DFT results

LiMnSnO4 (No. 74) was studied in r2SCAN+U, where its cell volume per atom equals 12 A^3/atom. Within DFT (r2SCAN), BiNiIO6 (No. 163) is found to have a cell volume per atom of 13 A^3/atom.